Simulation summary

tetragonal Cs3AuSn4 [P-4m2, no. 115] was studied in a learned potential, where its ΔE (lowest other structure found in a search minus this crystal, both relaxed by MLIP only) equals -41 meV per atom.